{"compound": "Ni2GaSeS2", "space_group": "P1", "method": "r2SCAN shifted to the HSE06 gap", "calculated absorption onset relative to the band gap [eV]": 0.10, "direct-transition absorption onset at α = 10 × 10⁴ cm⁻¹ [eV]": 1.43, "direct-transition absorption coefficient α(589 nm) [per μm]": 64, "ideal PCE at 0.5 μm absorber thickness (direct transitions only) [%]": 30.2}